Formula	Space group	Functional	Result
B2Ni5O10V	Pmc2_1	r²SCAN+U	shear modulus G 81 GPa; modulus of elasticity 212 GPa
Hf2ZrN4	Pnma	HSE06 hybrid DFT	calculated bandgap 0.70 eV